1. non-crystalline Ga-Zn oxide of metal composition Ga:Zn = 2:1, O atom (bonded to 1 Ga and 3 Zn; 3.19 Å from the defect) at an O vacancy with one H 3.0 Å away (charge -1; as H on metal; the missing O was bonded to 2 Ga and 2 Zn; the metals nearest to the vacant site are Ga at 1.1 Å, Ga at 1.7 Å, Zn at 2.5 Å, Ga at 3.2 Å and Zn at 3.4 Å): DFT-r2SCAN (remark: such values missed their lab check; a learned potential made the glass; metals trap two of the electrons; includes a lasting rearrangement of the glass) C_Q(¹⁷O) 3.74 MHz, asymmetry η$_Q$ of the quadrupole coupling tensor 0.82